DFT-PBEsol gives randomly placed interstitial H atoms in scandium trialuminide (Al3Sc) [Pm-3m, #221] (2.9 for every 100 sites of the host lattice, starting from the site picked by a density functional theory search) (remark: the interstitials may not be on their most stable site) a typical nearest-neighbour H–H separation of 5.58 angstrom, a typical shortest H–Sc distance for each H atom of 2.04 angstrom, a typical shortest H–Al distance for each H atom of 1.86 angstrom, a typical nearest-neighbour Sc–Sc separation of 4.06 angstrom, a typical shortest Sc–Al distance for each Sc atom of 2.85 angstrom and a typical nearest-neighbour Al–Al separation of 2.86 angstrom.